Compound	Case	Functional	Mean distance from Be to 3 P neighbours (for the defect's Be, 64-site cell, one k-point) [Å]
zinc-blende indium(III) phosphide	beryllium replacing indium neighboring a vacant phosphorus site, defect charge 0, Cs point symmetry	RPBE at r2SCAN's lattice	2.151